With HSE06, we obtain for Ge (P43212, tetragonal) ((001) plane strained biaxially by +1.5%) a computed band gap of 0.8 eV.
Calculations on Tl3VSe2S2 (Fmm2, orthorhombic) with PBEsol yield a volume of 27 Å³/atom.
Calculations on CuAlCOCl4 (P-1) (+0.5% uniaxial strain along [100]) with r2SCAN+D3(BJ) yield an energy relative to the unstrained cell of 0.023 meV/atom and a uniaxial stress, positive in tension of 0.055 GPa.
Calculations on WRh (Pmma, orthorhombic) with PBEsol yield a Poisson's ratio (Hill average) of 0.282, a longitudinal speed of sound in a polycrystal of 5.707 km/s, a transverse speed of sound in a polycrystal of 3.143 km/s and an elastic Debye temperature of 428.3 K.
With LDA+SOC, we obtain for BaSr2As2 (P-3m1) a computed smallest direct gap of 1.342 eV.
Calculations on LiScPtSn (F-43m, cubic) with LDA yield a volume of 16 Å³/atom.
With r2SCAN+D3(BJ), we obtain for Hf2SnS2Se4 (P3m1, trigonal) (-2% strain applied along the [11-20] axis) a mean transverse strain of 0.409 %.
Calculations on MgPd2As (Fm-3m) with PET-OMAD-S (machine-learned potential) yield a longitudinal speed of sound in a polycrystal of 4.131 km/s, a transverse speed of sound in a polycrystal of 1.390 km/s and an elastic Debye temperature of 189.2 K.
With r2SCAN, we obtain for ordered Mg0.75Zn0.25O (I4/mmm, tetragonal) a lattice constant a of 4.219 Å, a lattice constant c of 8.455 Å, a density of 4.465 g/cm³ and a mean distance to the nearest neighbour of 2.098 Å.
With WC, we obtain for Ca6Ni3Pd2Rh (Immm, orthorhombic) a density of states within about 0.4 eV of the Fermi level of 0.547 states/eV per atom.
With HSE06, we obtain for ordered K0.5Na0.5CuSe (P-3m1, trigonal) ((0001) plane strained biaxially by -3%) a lattice constant a of 4.044 Å, a lattice constant c of 9.102 Å, a density of 4.471 g/cm³, a mean distance to the nearest neighbour of 2.638 Å, a shortest distance from Na to its first shell of neighbours of 3.098 Å and a longest distance from Na to its first shell of neighbours of 3.137 Å.
Calculations on B11 TiAu (P4/nmm) with PBEsol yield a formation energy of -0.5 eV/atom.